According to PBEsol, a (0 1 0)-oriented orthorhombic AlGaSb2 surface (Pmc21) (7.5 Å film) has an ionization potential (IP) of 4.7 eV.